At the PBE+D3 level, the (10-11) surface of lonsdaleite (C) (space group P63/mmc) (16.4 Å film, hydrogen-capped) shows a CBM depth below vacuum of 0.9 eV.